DFT results

Task: estimate the PET-MAD-S 1.6+D3(BJ) (machine-learned potential) result for the PtPdTe$_4$(010) surface (P2$_1$/c, monoclinic) (slab thickness = 13.5 Å).
Answer: surface energy 0.4 J/m²

Task: estimate the LDA result for the Ti$_3$Ag(0001) surface (P6$_3$/mmc, hexagonal) (slab thickness = 7.2 Å) (remark: doubtful: it includes the strain energy of another functional's geometry).
Answer: surface energy 2.0 J/m²

Task: estimate the GGA-PBEsol result for the full-Heusler MnFe$_2$Si(110) surface (slab thickness = 5.8 Å) (remark: doubtful: it includes the strain energy of another functional's geometry).
Answer: surface energy 2.9 J/m²

Q: What does MACE-MPA-0 (machine-learned potential) give for the (100) surface of tetragonal SrHfO3 (I4/mcm) (8.7 Å film)?
A: The surface energy is 1.2 J/m².